Calculated properties

Q: What does r2SCAN+D4 give for Cs2SeCl2Br4 (I4/mmm)?
A: The calculated lowest direct bandgap is 2.420 eV.

Q: What does BEEF-vdW give for ordered CuZn₀.₅Cd₀.₅GaS₃ (P1, no. 1) (ε_biax = +2.4% in the (001) plane)?
A: The calculated lowest direct bandgap is 0.396 eV.

Q: What does HSE06+D3 give for SiH₈ (I4̄m2, no. 119) (pressure: 2 GPa)?
A: The calculated lowest direct bandgap is 8.320 eV and the direction-averaged hole mass m_h (harmonic mean) is 1.889 mₑ.

Task: estimate the GW (G₀W₀@HSE06) result for ordered Sn₀.₅Ge₀.₅O₂ (I4̄, no. 82).
Answer: calculated lowest direct bandgap 6.464 eV and median photon energy of the optical transitions 13.11 eV

Q: What does PBEsol+D3(BJ) give for C₉H₉NO₂ (P1̄, no. 2)?
A: The calculated lowest direct bandgap is 2.798 eV.

Q: What does GW (G₀W₀@r2SCAN) give for Ti₂N₂S (Cmc2₁, no. 36) (-2% [001] uniaxial strain)?
A: The calculated lowest direct bandgap is 2.738 eV.

Task: estimate the GGA-PBEsol result for NaInSbH (P6₃mc, no. 186) (lattice parameters set to NaInAsH values).
Answer: calculated lowest direct bandgap 1.516 eV

Task: estimate the r²SCAN result for Al8N2P4SbAs (Fmm2) (+4.5% uniaxial strain along [001], other dimensions held) (remark: doubtful: the gap is so narrow that the bands may be crossed or inverted).
Answer: calculated lowest direct bandgap 0.353 eV